Relaxed structures from a DFT study of adsorbed atomic S on the (0001) surface of Ru (P63/mmc); unreconstructed, on the vicinal (01-19) surface with terraces 10.5 Å wide on average, between A and B steps in turn, one S per 8.1 Å of step

They can include metastable forms, forms that only their symmetry keeps from distorting, and reference structures, such as a clean host or a free molecule. Many lattices were held, and may come from another functional.

A slab (138 Ru and 1 S atoms), relaxed in PBEsol with the first 69 atoms held:
139
Lattice="8.0601 0 0 4.0301 21.3647 0 0 0 24.2" pbc="T T F"
Ru 2.687 12.112 5.488
Ru 5.373 12.112 5.488
Ru 8.06 12.112 5.488
Ru 1.343 1.81 5.565
Ru 4.03 1.81 5.565
Ru 6.717 1.81 5.565
Ru 4.03 14.392 5.949
Ru 6.717 14.392 5.949
Ru 9.403 14.392 5.949
Ru 2.687 4.09 6.026
Ru 5.373 4.09 6.026
Ru 8.06 4.09 6.026
Ru 5.373 16.673 6.41
Ru 8.06 16.673 6.41
Ru 10.747 16.673 6.41
Ru 1.343 6.371 6.487
Ru 4.03 6.371 6.487
Ru 6.717 6.371 6.487
Ru 2.687 8.651 6.949
Ru 5.373 8.651 6.949
Ru 8.06 8.651 6.949
Ru 4.03 18.954 6.872
Ru 6.717 18.954 6.872
Ru 9.403 18.954 6.872
Ru 5.373 21.234 7.333
Ru 8.06 21.234 7.333
Ru 10.747 21.234 7.333
Ru 4.03 10.932 7.41
Ru 6.717 10.932 7.41
Ru 9.403 10.932 7.41
Ru 2.687 2.15 7.794
Ru 5.373 2.15 7.794
Ru 8.06 2.15 7.794
Ru 2.687 13.213 7.871
Ru 5.373 13.213 7.871
Ru 8.06 13.213 7.871
Ru 1.343 4.431 8.255
Ru 4.03 4.431 8.255
Ru 6.717 4.431 8.255
Ru 4.03 15.493 8.332
Ru 6.717 15.493 8.332
Ru 9.403 15.493 8.332
Ru 2.687 6.711 8.717
Ru 5.373 6.711 8.717
Ru 8.06 6.711 8.717
Ru 5.373 17.774 8.793
Ru 8.06 17.774 8.793
Ru 10.747 17.774 8.793
Ru 4.03 8.992 9.178
Ru 6.717 8.992 9.178
Ru 9.403 8.992 9.178
Ru 4.03 20.054 9.255
Ru 6.717 20.054 9.255
Ru 9.403 20.054 9.255
Ru 2.687 11.272 9.639
Ru 5.373 11.272 9.639
Ru 8.06 11.272 9.639
Ru 1.343 0.97 9.716
Ru 4.03 0.97 9.716
Ru 6.717 0.97 9.716
Ru 4.03 13.553 10.1
Ru 6.717 13.553 10.1
Ru 9.403 13.553 10.1
Ru 2.687 3.251 10.177
Ru 5.373 3.251 10.177
Ru 8.06 3.251 10.177
Ru 5.373 15.834 10.562
Ru 8.06 15.834 10.562
Ru 10.747 15.834 10.562
Ru 1.343 5.529 10.65
Ru 4.031 5.529 10.65
Ru 6.717 5.528 10.63
Ru 4.029 18.118 11.009
Ru 6.717 18.118 11.01
Ru 9.405 18.118 11.009
Ru 2.687 7.821 11.095
Ru 5.371 7.824 11.089
Ru 8.063 7.824 11.089
Ru 5.371 20.414 11.496
Ru 8.062 20.414 11.496
Ru 10.747 20.406 11.493
Ru 4.03 10.114 11.558
Ru 6.717 10.117 11.554
Ru 9.403 10.114 11.558
Ru 2.687 1.299 11.942
Ru 5.366 1.306 11.967
Ru 8.067 1.306 11.967
Ru 2.687 12.382 12.036
Ru 5.372 12.38 12.035
Ru 8.061 12.38 12.035
Ru 1.34 3.585 12.425
Ru 4.033 3.585 12.425
Ru 6.717 3.591 12.43
Ru 4.03 14.652 12.512
Ru 6.717 14.653 12.512
Ru 9.403 14.652 12.512
Ru 2.687 5.869 12.882
Ru 5.387 5.879 12.857
Ru 8.047 5.879 12.857
Ru 5.373 16.924 12.941
Ru 8.061 16.924 12.941
Ru 10.747 16.923 12.945
Ru 4.034 8.14 13.324
Ru 9.399 8.14 13.324
Ru 6.717 8.151 13.32
Ru 4.035 19.208 13.396
Ru 6.717 19.212 13.398
Ru 9.399 19.208 13.396
Ru 2.687 10.472 13.823
Ru 5.376 10.469 13.823
Ru 8.058 10.469 13.823
Ru 1.342 0.147 13.867
Ru 4.031 0.147 13.867
Ru 6.717 0.164 13.886
Ru 4.031 12.737 14.205
Ru 6.717 12.739 14.202
Ru 9.403 12.737 14.205
Ru 2.687 2.433 14.305
Ru 5.415 2.404 14.266
Ru 8.018 2.404 14.266
Ru 5.374 14.995 14.648
Ru 8.06 14.995 14.648
Ru 6.717 4.689 14.711
Ru 10.747 14.994 14.652
Ru 1.344 4.674 14.766
Ru 4.03 4.674 14.766
Ru 4.029 17.305 15.097
Ru 6.717 17.303 15.096
Ru 9.405 17.305 15.097
Ru 2.687 7.048 15.169
Ru 5.371 7.023 15.155
Ru 8.062 7.023 15.155
Ru 5.372 19.457 15.5
Ru 8.061 19.457 15.5
Ru 10.747 19.465 15.496
Ru 4.035 9.178 15.583
Ru 6.717 9.172 15.584
Ru 9.399 9.178 15.583
S 2.687 3.607 16.309

A slab (138 Ru and 1 S atoms), relaxed in PBEsol with the first 69 atoms held:
139
Lattice="8.0601 0 0 4.0301 21.3647 0 0 0 24.2" pbc="T T F"
Ru 2.687 12.112 5.488
Ru 5.373 12.112 5.488
Ru 8.06 12.112 5.488
Ru 1.343 1.81 5.565
Ru 4.03 1.81 5.565
Ru 6.717 1.81 5.565
Ru 4.03 14.392 5.949
Ru 6.717 14.392 5.949
Ru 9.403 14.392 5.949
Ru 2.687 4.09 6.026
Ru 5.373 4.09 6.026
Ru 8.06 4.09 6.026
Ru 5.373 16.673 6.41
Ru 8.06 16.673 6.41
Ru 10.747 16.673 6.41
Ru 1.343 6.371 6.487
Ru 4.03 6.371 6.487
Ru 6.717 6.371 6.487
Ru 2.687 8.651 6.949
Ru 5.373 8.651 6.949
Ru 8.06 8.651 6.949
Ru 4.03 18.954 6.872
Ru 6.717 18.954 6.872
Ru 9.403 18.954 6.872
Ru 5.373 21.234 7.333
Ru 8.06 21.234 7.333
Ru 10.747 21.234 7.333
Ru 4.03 10.932 7.41
Ru 6.717 10.932 7.41
Ru 9.403 10.932 7.41
Ru 2.687 2.15 7.794
Ru 5.373 2.15 7.794
Ru 8.06 2.15 7.794
Ru 2.687 13.213 7.871
Ru 5.373 13.213 7.871
Ru 8.06 13.213 7.871
Ru 1.343 4.431 8.255
Ru 4.03 4.431 8.255
Ru 6.717 4.431 8.255
Ru 4.03 15.493 8.332
Ru 6.717 15.493 8.332
Ru 9.403 15.493 8.332
Ru 2.687 6.711 8.717
Ru 5.373 6.711 8.717
Ru 8.06 6.711 8.717
Ru 5.373 17.774 8.793
Ru 8.06 17.774 8.793
Ru 10.747 17.774 8.793
Ru 4.03 8.992 9.178
Ru 6.717 8.992 9.178
Ru 9.403 8.992 9.178
Ru 4.03 20.054 9.255
Ru 6.717 20.054 9.255
Ru 9.403 20.054 9.255
Ru 2.687 11.272 9.639
Ru 5.373 11.272 9.639
Ru 8.06 11.272 9.639
Ru 1.343 0.97 9.716
Ru 4.03 0.97 9.716
Ru 6.717 0.97 9.716
Ru 4.03 13.553 10.1
Ru 6.717 13.553 10.1
Ru 9.403 13.553 10.1
Ru 2.687 3.251 10.177
Ru 5.373 3.251 10.177
Ru 8.06 3.251 10.177
Ru 5.373 15.834 10.562
Ru 8.06 15.834 10.562
Ru 10.747 15.834 10.562
Ru 1.343 5.53 10.637
Ru 4.029 5.529 10.635
Ru 6.718 5.529 10.635
Ru 4.028 18.117 11.014
Ru 6.719 18.117 11.014
Ru 9.403 18.126 11.005
Ru 2.686 7.819 11.091
Ru 5.373 7.822 11.09
Ru 8.061 7.819 11.091
Ru 5.373 20.413 11.492
Ru 8.058 20.416 11.492
Ru 10.749 20.416 11.492
Ru 4.028 10.109 11.557
Ru 6.718 10.109 11.557
Ru 9.403 10.115 11.556
Ru 2.685 1.312 11.966
Ru 5.373 1.311 11.965
Ru 8.062 1.312 11.966
Ru 2.683 12.377 12.046
Ru 5.373 12.369 12.038
Ru 8.064 12.377 12.046
Ru 1.343 3.586 12.424
Ru 4.029 3.586 12.425
Ru 6.718 3.586 12.425
Ru 4.026 14.653 12.518
Ru 6.721 14.653 12.518
Ru 9.403 14.656 12.497
Ru 2.687 5.862 12.875
Ru 5.373 5.861 12.874
Ru 8.06 5.862 12.875
Ru 5.373 16.926 12.935
Ru 8.062 16.925 12.947
Ru 10.745 16.925 12.947
Ru 4.032 8.128 13.316
Ru 6.715 8.128 13.316
Ru 9.403 8.134 13.322
Ru 4.035 19.219 13.396
Ru 6.712 19.219 13.396
Ru 9.403 19.228 13.396
Ru 2.687 10.462 13.819
Ru 5.373 10.453 13.819
Ru 8.06 10.462 13.819
Ru 1.343 0.162 13.882
Ru 4.031 0.16 13.878
Ru 6.716 0.16 13.878
Ru 4.07 12.711 14.191
Ru 6.677 12.711 14.191
Ru 2.685 2.43 14.271
Ru 5.373 2.429 14.269
Ru 8.062 2.43 14.271
Ru 9.403 12.629 14.252
Ru 1.343 4.693 14.726
Ru 4.031 4.688 14.725
Ru 6.716 4.688 14.725
Ru 5.373 15.001 14.654
Ru 7.99 15.042 14.713
Ru 10.816 15.042 14.713
Ru 4.029 17.301 15.094
Ru 6.718 17.301 15.094
Ru 9.403 17.37 15.096
Ru 2.686 7.01 15.162
Ru 5.373 7.006 15.162
Ru 8.061 7.01 15.162
Ru 5.373 19.473 15.504
Ru 8.044 19.479 15.499
Ru 10.763 19.479 15.499
Ru 4.028 9.163 15.579
Ru 6.718 9.163 15.579
Ru 9.403 9.168 15.585
S 9.403 13.942 16.132

A slab (138 Ru and 1 S atoms), relaxed in PBEsol with the first 69 atoms held:
139
Lattice="8.0601 0 0 4.0301 21.3647 0 0 0 24.2" pbc="T T F"
Ru 2.687 12.112 5.488
Ru 5.373 12.112 5.488
Ru 8.06 12.112 5.488
Ru 1.343 1.81 5.565
Ru 4.03 1.81 5.565
Ru 6.717 1.81 5.565
Ru 4.03 14.392 5.949
Ru 6.717 14.392 5.949
Ru 9.403 14.392 5.949
Ru 2.687 4.09 6.026
Ru 5.373 4.09 6.026
Ru 8.06 4.09 6.026
Ru 5.373 16.673 6.41
Ru 8.06 16.673 6.41
Ru 10.747 16.673 6.41
Ru 1.343 6.371 6.487
Ru 4.03 6.371 6.487
Ru 6.717 6.371 6.487
Ru 2.687 8.651 6.949
Ru 5.373 8.651 6.949
Ru 8.06 8.651 6.949
Ru 4.03 18.954 6.872
Ru 6.717 18.954 6.872
Ru 9.403 18.954 6.872
Ru 5.373 21.234 7.333
Ru 8.06 21.234 7.333
Ru 10.747 21.234 7.333
Ru 4.03 10.932 7.41
Ru 6.717 10.932 7.41
Ru 9.403 10.932 7.41
Ru 2.687 2.15 7.794
Ru 5.373 2.15 7.794
Ru 8.06 2.15 7.794
Ru 2.687 13.213 7.871
Ru 5.373 13.213 7.871
Ru 8.06 13.213 7.871
Ru 1.343 4.431 8.255
Ru 4.03 4.431 8.255
Ru 6.717 4.431 8.255
Ru 4.03 15.493 8.332
Ru 6.717 15.493 8.332
Ru 9.403 15.493 8.332
Ru 2.687 6.711 8.717
Ru 5.373 6.711 8.717
Ru 8.06 6.711 8.717
Ru 5.373 17.774 8.793
Ru 8.06 17.774 8.793
Ru 10.747 17.774 8.793
Ru 4.03 8.992 9.178
Ru 6.717 8.992 9.178
Ru 9.403 8.992 9.178
Ru 4.03 20.054 9.255
Ru 6.717 20.054 9.255
Ru 9.403 20.054 9.255
Ru 2.687 11.272 9.639
Ru 5.373 11.272 9.639
Ru 8.06 11.272 9.639
Ru 1.343 0.97 9.716
Ru 4.03 0.97 9.716
Ru 6.717 0.97 9.716
Ru 4.03 13.553 10.1
Ru 6.717 13.553 10.1
Ru 9.403 13.553 10.1
Ru 2.687 3.251 10.177
Ru 5.373 3.251 10.177
Ru 8.06 3.251 10.177
Ru 5.373 15.834 10.562
Ru 8.06 15.834 10.562
Ru 10.747 15.834 10.562
Ru 1.343 5.532 10.636
Ru 4.028 5.535 10.634
Ru 6.719 5.535 10.634
Ru 4.027 18.123 11.012
Ru 6.72 18.123 11.012
Ru 9.403 18.116 11.011
Ru 2.687 7.82 11.092
Ru 5.373 7.823 11.09
Ru 8.06 7.82 11.092
Ru 5.373 20.392 11.469
Ru 8.049 20.417 11.498
Ru 10.758 20.417 11.498
Ru 4.029 10.116 11.559
Ru 6.718 10.116 11.559
Ru 9.403 10.119 11.559
Ru 2.691 1.315 11.97
Ru 5.373 1.326 11.963
Ru 8.056 1.315 11.97
Ru 2.687 12.379 12.035
Ru 5.373 12.379 12.034
Ru 8.06 12.379 12.035
Ru 1.343 3.594 12.431
Ru 4.038 3.6 12.4
Ru 6.709 3.6 12.4
Ru 4.029 14.654 12.512
Ru 6.717 14.654 12.512
Ru 9.403 14.654 12.514
Ru 2.686 5.865 12.878
Ru 5.373 5.874 12.878
Ru 8.061 5.865 12.878
Ru 5.373 16.927 12.944
Ru 8.06 16.922 12.942
Ru 10.747 16.922 12.942
Ru 4.031 8.145 13.321
Ru 6.716 8.145 13.321
Ru 9.403 8.149 13.32
Ru 4.035 19.216 13.403
Ru 6.712 19.216 13.403
Ru 9.403 19.21 13.387
Ru 2.686 10.468 13.825
Ru 5.373 10.465 13.824
Ru 8.061 10.468 13.825
Ru 4.065 0.14 13.869
Ru 6.682 0.14 13.869
Ru 1.343 0.167 13.903
Ru 4.03 12.738 14.202
Ru 6.717 12.738 14.202
Ru 9.403 12.738 14.205
Ru 2.685 2.417 14.312
Ru 5.373 2.432 14.256
Ru 8.062 2.417 14.312
Ru 5.373 14.995 14.646
Ru 8.059 14.991 14.649
Ru 10.748 14.991 14.649
Ru 1.343 4.734 14.735
Ru 4.031 4.709 14.717
Ru 6.716 4.709 14.717
Ru 4.031 17.303 15.098
Ru 6.716 17.303 15.098
Ru 9.403 17.316 15.094
Ru 2.687 7.015 15.163
Ru 5.373 7.009 15.162
Ru 8.06 7.015 15.163
Ru 5.373 19.449 15.521
Ru 8.068 19.456 15.503
Ru 10.739 19.456 15.503
Ru 4.029 9.175 15.585
Ru 6.718 9.175 15.585
Ru 9.403 9.172 15.587
S 1.343 1.355 15.882

A slab (138 Ru and 1 S atoms), relaxed in PBEsol with the first 69 atoms held:
139
Lattice="8.0601 0 0 4.0301 21.3647 0 0 0 24.2" pbc="T T F"
Ru 2.687 12.112 5.488
Ru 5.373 12.112 5.488
Ru 8.06 12.112 5.488
Ru 1.343 1.81 5.565
Ru 4.03 1.81 5.565
Ru 6.717 1.81 5.565
Ru 4.03 14.392 5.949
Ru 6.717 14.392 5.949
Ru 9.403 14.392 5.949
Ru 2.687 4.09 6.026
Ru 5.373 4.09 6.026
Ru 8.06 4.09 6.026
Ru 5.373 16.673 6.41
Ru 8.06 16.673 6.41
Ru 10.747 16.673 6.41
Ru 1.343 6.371 6.487
Ru 4.03 6.371 6.487
Ru 6.717 6.371 6.487
Ru 2.687 8.651 6.949
Ru 5.373 8.651 6.949
Ru 8.06 8.651 6.949
Ru 4.03 18.954 6.872
Ru 6.717 18.954 6.872
Ru 9.403 18.954 6.872
Ru 5.373 21.234 7.333
Ru 8.06 21.234 7.333
Ru 10.747 21.234 7.333
Ru 4.03 10.932 7.41
Ru 6.717 10.932 7.41
Ru 9.403 10.932 7.41
Ru 2.687 2.15 7.794
Ru 5.373 2.15 7.794
Ru 8.06 2.15 7.794
Ru 2.687 13.213 7.871
Ru 5.373 13.213 7.871
Ru 8.06 13.213 7.871
Ru 1.343 4.431 8.255
Ru 4.03 4.431 8.255
Ru 6.717 4.431 8.255
Ru 4.03 15.493 8.332
Ru 6.717 15.493 8.332
Ru 9.403 15.493 8.332
Ru 2.687 6.711 8.717
Ru 5.373 6.711 8.717
Ru 8.06 6.711 8.717
Ru 5.373 17.774 8.793
Ru 8.06 17.774 8.793
Ru 10.747 17.774 8.793
Ru 4.03 8.992 9.178
Ru 6.717 8.992 9.178
Ru 9.403 8.992 9.178
Ru 4.03 20.054 9.255
Ru 6.717 20.054 9.255
Ru 9.403 20.054 9.255
Ru 2.687 11.272 9.639
Ru 5.373 11.272 9.639
Ru 8.06 11.272 9.639
Ru 1.343 0.97 9.716
Ru 4.03 0.97 9.716
Ru 6.717 0.97 9.716
Ru 4.03 13.553 10.1
Ru 6.717 13.553 10.1
Ru 9.403 13.553 10.1
Ru 2.687 3.251 10.177
Ru 5.373 3.251 10.177
Ru 8.06 3.251 10.177
Ru 5.373 15.834 10.562
Ru 8.06 15.834 10.562
Ru 10.747 15.834 10.562
Ru 1.344 5.532 10.643
Ru 4.03 5.529 10.625
Ru 6.717 5.532 10.643
Ru 4.03 18.118 11.008
Ru 6.717 18.12 11.009
Ru 9.403 18.12 11.009
Ru 2.687 7.82 11.095
Ru 5.373 7.82 11.095
Ru 8.06 7.82 11.104
Ru 5.373 20.411 11.493
Ru 8.06 20.415 11.495
Ru 10.748 20.411 11.493
Ru 4.03 10.111 11.563
Ru 6.718 10.117 11.551
Ru 9.402 10.117 11.551
Ru 2.686 1.309 11.964
Ru 5.374 1.309 11.964
Ru 8.06 1.312 11.962
Ru 2.689 12.379 12.039
Ru 5.371 12.379 12.039
Ru 8.06 12.378 12.033
Ru 1.341 3.581 12.427
Ru 4.03 3.582 12.424
Ru 6.719 3.581 12.427
Ru 4.03 14.652 12.515
Ru 6.717 14.655 12.512
Ru 9.403 14.655 12.512
Ru 2.684 5.863 12.88
Ru 5.376 5.863 12.88
Ru 8.06 5.867 12.874
Ru 5.373 16.925 12.943
Ru 8.06 16.925 12.943
Ru 10.747 16.925 12.943
Ru 4.03 8.129 13.304
Ru 6.716 8.14 13.325
Ru 9.404 8.14 13.325
Ru 4.03 19.211 13.395
Ru 6.718 19.211 13.395
Ru 9.403 19.211 13.395
Ru 2.679 10.48 13.82
Ru 5.382 10.48 13.82
Ru 8.06 10.469 13.844
Ru 1.341 0.157 13.881
Ru 4.03 0.159 13.876
Ru 6.719 0.157 13.881
Ru 4.03 12.74 14.207
Ru 6.719 12.741 14.204
Ru 9.401 12.741 14.204
Ru 2.68 2.421 14.27
Ru 5.38 2.421 14.27
Ru 8.06 2.409 14.269
Ru 8.06 14.995 14.649
Ru 4.03 4.649 14.712
Ru 1.339 4.689 14.726
Ru 6.721 4.689 14.726
Ru 5.373 14.998 14.65
Ru 10.747 14.998 14.65
Ru 4.03 17.308 15.097
Ru 6.717 17.307 15.097
Ru 9.404 17.307 15.097
Ru 2.647 6.945 15.21
Ru 5.413 6.945 15.21
Ru 8.06 7.014 15.166
Ru 5.374 19.462 15.498
Ru 8.06 19.461 15.498
Ru 10.746 19.462 15.498
Ru 4.03 9.222 15.553
Ru 6.752 9.203 15.581
Ru 9.368 9.203 15.581
S 4.03 7.436 17.002

A slab (138 Ru and 1 S atoms), relaxed in PBEsol with the first 69 atoms held:
139
Lattice="8.0601 0 0 4.0301 21.3647 0 0 0 24.2" pbc="T T F"
Ru 2.687 12.112 5.488
Ru 5.373 12.112 5.488
Ru 8.06 12.112 5.488
Ru 1.343 1.81 5.565
Ru 4.03 1.81 5.565
Ru 6.717 1.81 5.565
Ru 4.03 14.392 5.949
Ru 6.717 14.392 5.949
Ru 9.403 14.392 5.949
Ru 2.687 4.09 6.026
Ru 5.373 4.09 6.026
Ru 8.06 4.09 6.026
Ru 5.373 16.673 6.41
Ru 8.06 16.673 6.41
Ru 10.747 16.673 6.41
Ru 1.343 6.371 6.487
Ru 4.03 6.371 6.487
Ru 6.717 6.371 6.487
Ru 2.687 8.651 6.949
Ru 5.373 8.651 6.949
Ru 8.06 8.651 6.949
Ru 4.03 18.954 6.872
Ru 6.717 18.954 6.872
Ru 9.403 18.954 6.872
Ru 5.373 21.234 7.333
Ru 8.06 21.234 7.333
Ru 10.747 21.234 7.333
Ru 4.03 10.932 7.41
Ru 6.717 10.932 7.41
Ru 9.403 10.932 7.41
Ru 2.687 2.15 7.794
Ru 5.373 2.15 7.794
Ru 8.06 2.15 7.794
Ru 2.687 13.213 7.871
Ru 5.373 13.213 7.871
Ru 8.06 13.213 7.871
Ru 1.343 4.431 8.255
Ru 4.03 4.431 8.255
Ru 6.717 4.431 8.255
Ru 4.03 15.493 8.332
Ru 6.717 15.493 8.332
Ru 9.403 15.493 8.332
Ru 2.687 6.711 8.717
Ru 5.373 6.711 8.717
Ru 8.06 6.711 8.717
Ru 5.373 17.774 8.793
Ru 8.06 17.774 8.793
Ru 10.747 17.774 8.793
Ru 4.03 8.992 9.178
Ru 6.717 8.992 9.178
Ru 9.403 8.992 9.178
Ru 4.03 20.054 9.255
Ru 6.717 20.054 9.255
Ru 9.403 20.054 9.255
Ru 2.687 11.272 9.639
Ru 5.373 11.272 9.639
Ru 8.06 11.272 9.639
Ru 1.343 0.97 9.716
Ru 4.03 0.97 9.716
Ru 6.717 0.97 9.716
Ru 4.03 13.553 10.1
Ru 6.717 13.553 10.1
Ru 9.403 13.553 10.1
Ru 2.687 3.251 10.177
Ru 5.373 3.251 10.177
Ru 8.06 3.251 10.177
Ru 5.373 15.834 10.562
Ru 8.06 15.834 10.562
Ru 10.747 15.834 10.562
Ru 1.343 5.531 10.636
Ru 4.03 5.531 10.636
Ru 6.717 5.531 10.638
Ru 4.028 18.118 11.019
Ru 6.717 18.121 11.006
Ru 9.406 18.118 11.019
Ru 2.687 7.818 11.092
Ru 5.373 7.82 11.092
Ru 8.061 7.82 11.092
Ru 5.376 20.416 11.495
Ru 8.058 20.416 11.495
Ru 10.747 20.411 11.513
Ru 4.029 10.112 11.559
Ru 6.717 10.113 11.557
Ru 9.404 10.112 11.559
Ru 2.687 1.308 11.967
Ru 5.374 1.311 11.963
Ru 8.059 1.311 11.963
Ru 2.687 12.375 12.033
Ru 5.374 12.373 12.035
Ru 8.06 12.373 12.035
Ru 1.343 3.587 12.423
Ru 4.03 3.587 12.423
Ru 6.717 3.583 12.426
Ru 6.717 14.642 12.517
Ru 4.032 14.654 12.516
Ru 9.402 14.654 12.516
Ru 2.687 5.862 12.875
Ru 5.374 5.864 12.875
Ru 8.06 5.864 12.875
Ru 5.387 16.92 12.929
Ru 8.047 16.92 12.929
Ru 10.747 16.917 12.947
Ru 4.03 8.136 13.321
Ru 6.717 8.141 13.32
Ru 9.403 8.136 13.321
Ru 4.041 19.214 13.393
Ru 6.717 19.204 13.383
Ru 9.393 19.214 13.393
Ru 2.687 10.462 13.824
Ru 5.374 10.458 13.825
Ru 8.06 10.458 13.825
Ru 1.341 0.163 13.886
Ru 4.033 0.163 13.886
Ru 6.717 0.194 13.896
Ru 4.031 12.734 14.201
Ru 6.717 12.728 14.204
Ru 9.402 12.734 14.201
Ru 2.687 2.433 14.269
Ru 5.371 2.429 14.274
Ru 8.063 2.429 14.274
Ru 5.375 14.986 14.642
Ru 8.059 14.986 14.642
Ru 10.747 14.958 14.644
Ru 1.343 4.694 14.725
Ru 4.03 4.694 14.725
Ru 6.717 4.692 14.724
Ru 4.024 17.304 15.134
Ru 6.717 17.328 15.086
Ru 9.409 17.304 15.134
Ru 2.687 7.005 15.161
Ru 5.373 7.008 15.162
Ru 8.061 7.008 15.162
Ru 5.42 19.49 15.497
Ru 8.013 19.49 15.497
Ru 10.747 19.506 15.489
Ru 4.03 9.165 15.583
Ru 6.717 9.162 15.585
Ru 9.404 9.165 15.583
S 10.747 17.752 16.987

A slab (138 Ru and 1 S atoms), relaxed in PBEsol with the first 69 atoms held:
139
Lattice="8.0601 0 0 4.0301 21.3647 0 0 0 24.2" pbc="T T F"
Ru 2.687 12.112 5.488
Ru 5.373 12.112 5.488
Ru 8.06 12.112 5.488
Ru 1.343 1.81 5.565
Ru 4.03 1.81 5.565
Ru 6.717 1.81 5.565
Ru 4.03 14.392 5.949
Ru 6.717 14.392 5.949
Ru 9.403 14.392 5.949
Ru 2.687 4.09 6.026
Ru 5.373 4.09 6.026
Ru 8.06 4.09 6.026
Ru 5.373 16.673 6.41
Ru 8.06 16.673 6.41
Ru 10.747 16.673 6.41
Ru 1.343 6.371 6.487
Ru 4.03 6.371 6.487
Ru 6.717 6.371 6.487
Ru 2.687 8.651 6.949
Ru 5.373 8.651 6.949
Ru 8.06 8.651 6.949
Ru 4.03 18.954 6.872
Ru 6.717 18.954 6.872
Ru 9.403 18.954 6.872
Ru 5.373 21.234 7.333
Ru 8.06 21.234 7.333
Ru 10.747 21.234 7.333
Ru 4.03 10.932 7.41
Ru 6.717 10.932 7.41
Ru 9.403 10.932 7.41
Ru 2.687 2.15 7.794
Ru 5.373 2.15 7.794
Ru 8.06 2.15 7.794
Ru 2.687 13.213 7.871
Ru 5.373 13.213 7.871
Ru 8.06 13.213 7.871
Ru 1.343 4.431 8.255
Ru 4.03 4.431 8.255
Ru 6.717 4.431 8.255
Ru 4.03 15.493 8.332
Ru 6.717 15.493 8.332
Ru 9.403 15.493 8.332
Ru 2.687 6.711 8.717
Ru 5.373 6.711 8.717
Ru 8.06 6.711 8.717
Ru 5.373 17.774 8.793
Ru 8.06 17.774 8.793
Ru 10.747 17.774 8.793
Ru 4.03 8.992 9.178
Ru 6.717 8.992 9.178
Ru 9.403 8.992 9.178
Ru 4.03 20.054 9.255
Ru 6.717 20.054 9.255
Ru 9.403 20.054 9.255
Ru 2.687 11.272 9.639
Ru 5.373 11.272 9.639
Ru 8.06 11.272 9.639
Ru 1.343 0.97 9.716
Ru 4.03 0.97 9.716
Ru 6.717 0.97 9.716
Ru 4.03 13.553 10.1
Ru 6.717 13.553 10.1
Ru 9.403 13.553 10.1
Ru 2.687 3.251 10.177
Ru 5.373 3.251 10.177
Ru 8.06 3.251 10.177
Ru 5.373 15.834 10.562
Ru 8.06 15.834 10.562
Ru 10.747 15.834 10.562
Ru 1.343 5.528 10.638
Ru 4.03 5.528 10.638
Ru 6.717 5.533 10.638
Ru 4.028 18.122 11.015
Ru 6.717 18.122 11.014
Ru 9.405 18.122 11.015
Ru 2.687 7.819 11.095
Ru 5.372 7.823 11.092
Ru 8.061 7.823 11.092
Ru 5.371 20.408 11.488
Ru 8.063 20.408 11.488
Ru 10.747 20.409 11.485
Ru 4.029 10.114 11.558
Ru 6.717 10.113 11.557
Ru 9.404 10.114 11.558
Ru 2.687 1.328 11.958
Ru 5.382 1.319 11.961
Ru 8.051 1.319 11.961
Ru 2.687 12.38 12.034
Ru 5.372 12.378 12.034
Ru 8.061 12.378 12.034
Ru 1.349 3.582 12.436
Ru 4.024 3.582 12.436
Ru 6.717 3.592 12.431
Ru 4.03 14.651 12.509
Ru 6.717 14.652 12.509
Ru 9.403 14.651 12.509
Ru 2.687 5.866 12.877
Ru 5.373 5.871 12.876
Ru 8.061 5.871 12.876
Ru 5.37 16.921 12.947
Ru 8.063 16.921 12.947
Ru 10.747 16.921 12.949
Ru 4.031 8.143 13.323
Ru 6.717 8.14 13.322
Ru 9.402 8.143 13.323
Ru 4.036 19.212 13.415
Ru 6.717 19.203 13.397
Ru 9.397 19.212 13.415
Ru 2.687 10.466 13.823
Ru 5.372 10.463 13.821
Ru 8.061 10.463 13.821
Ru 1.313 0.147 13.867
Ru 4.061 0.147 13.867
Ru 6.717 0.164 13.863
Ru 4.031 12.73 14.203
Ru 6.717 12.737 14.202
Ru 9.403 12.73 14.203
Ru 2.687 2.444 14.317
Ru 5.399 2.451 14.269
Ru 8.034 2.451 14.269
Ru 5.374 14.988 14.647
Ru 8.059 14.988 14.647
Ru 10.747 14.986 14.649
Ru 1.341 4.699 14.727
Ru 4.032 4.699 14.727
Ru 6.717 4.699 14.726
Ru 4.017 17.29 15.103
Ru 6.717 17.294 15.102
Ru 9.417 17.29 15.103
Ru 2.687 7.014 15.164
Ru 5.371 7.018 15.167
Ru 8.063 7.018 15.167
Ru 5.381 19.441 15.531
Ru 8.052 19.441 15.531
Ru 10.747 19.443 15.512
Ru 4.031 9.173 15.586
Ru 6.717 9.174 15.582
Ru 9.402 9.173 15.586
S 2.687 0.108 15.794
